DFT results

1. the gas-phase dissociation Cr(CO)4(NH3) → Cr(CO)3(NH3) + CO: PBE0-D3(BJ)//ωB97X-D3(BJ) (remark: not checked against measurements) BDE at 0 K 1.63 eV
2. gas-phase dissociation Mg(EtCp)F → MgF + EtCp: r²SCAN-D4//ωB97X-D3(BJ) (remark: not checked against measurements) BDE at 0 K 3.28 eV
3. the gas-phase dissociation As(NH2)(OtBu)2 → As(OtBu)2 + NH2: r²SCAN-D4//ωB97X-D3(BJ) (remark: not checked against measurements) BDE at 0 K 2.90 eV
4. the gas-phase dissociation NbCl5(thf) → NbCl5 + THF, thf: tetrahydrofuran: ωB97M-V//ωB97X-D3(BJ) (remark: not checked against measurements) BDE at 0 K 1.01 eV